MACE-MPA-0 (machine-learned potential) gives AgCo2Sn (F-43m) an elastic modulus C11 of 119.9 GPa, an elastic modulus C12 of 137.2 GPa and an elastic modulus C44 of -154.2 GPa.
SevenNet-0 (machine-learned potential) predicts that intermetallic Au2MnSn (Fm-3m, cubic) has an elastic modulus C11 of 86.24 GPa, an elastic modulus C12 of 101.0 GPa and an elastic modulus C44 of -3.02 GPa.